First-principles data

amorphous In-Zn-O with In:Zn = 2:1, O atom (bonded to 3 In; 3.17 Å from the defect) at interstitial H (charge -1; as H on metal; nearest metals In at 1.9 Å, In at 2.1 Å, In at 3.6 Å, In at 3.7 Å and In at 3.8 Å)
functional: HSE06 on r2SCAN geometries
remark: such values missed their lab check; a learned potential made the glass; usually not the lowest form at this charge
¹⁷O NMR quadrupolar coupling parameter C_Q: 5.34 MHz

amorphous InGaZnO4, 10 O atoms (those within 4 Å of the defect) at an O vacancy (charge +2; the missing O was bonded to 1 In, 1 Ga and 2 Zn; nearest metals Zn at 1.9 Å, Ga at 2.4 Å, Zn at 2.5 Å, In at 2.6 Å and Ga at 3.4 Å)
functional: DFT (r2SCAN)
remark: not checked against measurements; a learned potential made the glass; includes a lasting rearrangement of the glass; without the cell's charged background, about 0.2 eV higher per unit of positive charge
mean initial-state chemical shift in O 1s binding energy with respect to the same sites in the defect-free host: 0.09 eV

gas-phase ligand exchange between In(CH3)3 and BCl3 to form In(CH3)2Cl and BCl2CH3
functional: transition-state theory with Eckart tunneling on ωB97M-V//ωB97X-D3(BJ)
remark: not checked against measurements
log₁₀ of the second-order rate constant (cm³ molecule⁻¹ s⁻¹) in the infinite-pressure limit at 100 °C: -18.1
log₁₀ of the second-order rate constant (cm³ molecule⁻¹ s⁻¹) in the infinite-pressure limit at 200 °C: -17.5
log₁₀ of the second-order rate constant (cm³ molecule⁻¹ s⁻¹) in the infinite-pressure limit at 300 °C: -17.0
log₁₀ of the second-order rate constant (cm³ molecule⁻¹ s⁻¹) in the infinite-pressure limit at 400 °C: -16.6

amorphous SiO2 with 4.1 OH per nm², (benzene)(1,3-cyclohexadiene)ruthenium adsorbed on a full inhibitor layer of bis(dimethylamino)dimethylsilane (bound by SiMe2(NMe2)2 + H* → SiC4H12N* + C2H7N; 2.1 per nm²), 1.45 nm² cell
functional: ωB97M-V//r2SCAN+rVV10
remark: not checked against measurements; one patch of a glass that a learned potential made; the slab has a lower form
energy change on adsorption of the intact molecule (negative if bound): -0.94 eV

amorphous In-Ga oxide (In:Ga = 2:1), O atom (bonded to 2 In and 2 Ga; 2.59 Å from the defect) at an O vacancy holding one H (charge +1; as H on metal; the missing O was bonded to 3 In and 1 Ga; nearest metals In at 2.1 Å, Ga at 2.1 Å, In at 2.4 Å, In at 2.6 Å and In at 3.3 Å)
functional: DFT (r2SCAN)
remark: such values missed their lab check; a learned potential made the glass
¹⁷O NMR quadrupolar coupling parameter C_Q: -3.19 MHz
η_Q: 0.10

MnP-type NiSi in Pnma, (100) top surface, current in that plane and perpendicular to [010], single crystal with fully diffuse surfaces
functional: r2SCAN + a Boltzmann size-effect model
remark: not checked against measurements; its bulk resistivity comes from a calculation that missed its lab check
resistivity of a 5 nm wide square wire at 295 K: 25.7 μΩ·cm
resistivity of a 10 nm wide square wire at 295 K: 18.3 μΩ·cm
resistivity of a 20 nm wide square wire at 295 K: 14.1 μΩ·cm

c-BN, Ta on the B site (Ta_B), neutral charge state, spin magnetic moment 2 μ_B
functional: PBEsol (partly with r2SCAN force constants) + T-matrix and Boltzmann transport
remark: the same calculation in r2SCAN missed its lab check; leaves out scattering by the defect's spin or reorientation; rough, as a distortion around the defect is nearly unstable; the force constants are rough
defect concentration for a 10% reduction in lattice thermal conductivity at 300 K: 4.4e+18 per cm³
defect concentration for a 50% reduction in lattice thermal conductivity at 300 K: 5.1e+19 per cm³

bare Mo(110) surface, H2 adsorbed on a full inhibitor layer of (dimethylamino)trimethylsilane (bound by SiMe3(NMe2) → SiC5H14N* + ½ H2; 2.0 per nm²), 1.54 nm² periodic slab, gas held at 10 Pa
functional: transition-state theory on optB88-vdW//r2SCAN+rVV10
remark: r2SCAN+rVV10 missed its lab check on layers' densities and losses
common logarithm of the fraction of sites occupied by the intact molecule at equilibrium at 250 °C, disregarding reactions: -9.4